{"compound": "Ti₂Rh", "space_group": "No. 139", "system": "Ga_Rh, 1 in every 9 substituted", "method": "vdW-DF-cx", "mean density of states in a window of roughly ±0.4 eV centred on E_F [states/eV per atom]": 0.673}
{"compound": "LiSrBO₃", "space_group": "No. 14", "system": "Si_B, 1 in every 4 substituted", "method": "PBEsol", "total spin magnetic moment of the cell [Bohr magnetons]": 1, "maximum atom-resolved spin moment [Bohr magnetons]": 0.086}
{"compound": "zinc-blende GaAs", "space_group": "F-43m", "system": "In substituting for Ga, 1 in 27", "method": "r2SCAN", "energy of substitution [eV]": 0.33}
{"compound": "TiPd₆Bi", "space_group": "No. 123", "system": "neutral v_Ti, 32 atoms/cell", "method": "PBEsol", "remark": "doubtful: the average over energy may be far from the value at the Fermi level itself, and can even change the other way", "mean density of states in a window of roughly ±0.4 eV centred on E_F [states/eV per atom]": 0.522}
{"compound": "TiVSn₂S₈", "space_group": "No. 10", "method": "r2SCAN", "mean density of states in a window of roughly ±0.4 eV centred on E_F [states/eV per atom]": 0.275, "degree of spin polarisation around E_F [%]": 57.36, "maximum atom-resolved spin moment [Bohr magnetons]": 1.106}
{"compound": "KSnH", "space_group": "No. 2", "system": "As_Sn, 1 in every 12 substituted", "method": "r2SCAN", "theoretical maximum gap around the Fermi energy [eV]": 0.370, "theoretical E_gap (HOMO-LUMO) [eV]": 0.000}
{"compound": "Ba₃Mn₂CoO₉", "space_group": "No. 160", "system": "neutral v_O (site 1 of 3), 30 atoms/cell", "method": "HSE06", "mean density of states in a window of roughly ±0.4 eV centred on E_F [states/eV per atom]": 0.000, "total spin magnetic moment of the cell [Bohr magnetons]": 0.000, "maximum atom-resolved spin moment [Bohr magnetons]": 2.699}
{"compound": "Sn", "space_group": "P63/mmc", "system": "(0001) surface, 7.6 Å film, hydrogen-capped", "method": "WC", "electron affinity χ [eV]": 4.40}
{"compound": "Zr5Sb4", "space_group": "P63/mcm", "system": "Bi substituting for Sb (8-fold site), 1 in 16", "method": "PBEsol", "energy of substitution [eV]": 1.00}
{"compound": "Pb5HgSe6", "space_group": "C2/m", "method": "HSE06", "theoretical energy band gap [eV]": 0.62}
{"compound": "γ-MnO2", "space_group": "C2/m", "system": "(001) surface, 15.0 Å film", "method": "SevenNet-0 (machine-learned potential)", "remark": "not the ground state", "E_surf [J/m^2]": 0.55}
{"compound": "CaNi₄O₈", "space_group": "No. 166", "system": "F_O (site 1 of 2), 1 in every 16 substituted", "method": "r2SCAN+rVV10", "remark": "doubtful: it includes the strain energy of another functional's geometry", "energy of substitution [eV]": -1.45}
{"compound": "ScTi₂InC", "space_group": "No. 10", "system": "Ta_Sc, 1 in every 6 substituted", "method": "PBEsol", "mean density of states in a window of roughly ±0.4 eV centred on E_F [states/eV per atom]": 0.677}
{"compound": "C49 TiSi₂(110) slab", "system": "film 13.6 angstroms in thickness", "method": "HSE12s", "remark": "doubtful: it includes the strain energy of another functional's geometry", "E_surf [J/m^2]": 2.06}
{"compound": "Nb₂Ti₃C₅", "space_group": "No. 166", "system": "neutral v_C (site 3 of 3), 40 atoms/cell", "method": "BEEF-vdW", "mean density of states in a window of roughly ±0.4 eV centred on E_F [states/eV per atom]": 0.312}
{"compound": "RbBrF₂(112̄0) slab", "space_group": "No. 166", "system": "film 4.6 angstroms in thickness", "method": "N12", "electron affinity χ [eV]": 2.86}
{"compound": "W₂Mo₃S₂Se₈", "space_group": "No. 8", "system": "two-dimensional (2D) nanosheet, 1 layer thick", "method": "r2SCAN+D3(BJ)-ATM", "conduction-band effective mass [m_e]": 0.46}
{"compound": "ZrBrCl", "space_group": "No. 160", "system": "two-dimensional (2D) nanosheet, 1 layer thick", "method": "PET-OMat-S+D3(BJ) (machine-learned potential)", "cleaving energy [J/m^2]": 0.31}
{"compound": "Mg₂TaN₃(100) slab", "space_group": "No. 36", "system": "film 15.2 angstroms in thickness", "method": "HSE06", "theoretical direct band gap [eV]": 4.062}
{"compound": "In₇GaSe₈", "system": "neutral Ga_Se (site 3 of 4) in a sheet, 32 atoms/cell", "method": "HSE06", "theoretical E_gap (HOMO-LUMO) [eV]": 0.000}
{"compound": "Ba₂Ag₄BiAs₃", "space_group": "No. 115", "system": "neutral v_As (4-fold site), 30 atoms per supercell, pure elements as reference", "method": "r2SCAN", "formation energy E_f [eV]": 0.47}
{"compound": "HfNb₃WC₅", "space_group": "No. 160", "method": "HISS", "mean density of states in a window of roughly ±0.4 eV centred on E_F [states/eV per atom]": 0.222}
{"compound": "perovskite KZnF3", "space_group": "Pm-3m", "system": "Ba substituting for K, 1 in 8", "method": "LDA", "remark": "doubtful", "total spin magnetic moment of the cell [Bohr magnetons]": 0.000, "maximum atom-resolved spin moment [Bohr magnetons]": 0.000}
{"compound": "Fe₂Co₃Ni₄(100) slab", "space_group": "No. 12", "system": "film 10.0 angstroms in thickness", "method": "LDA", "work function Φ [eV]": 4.86}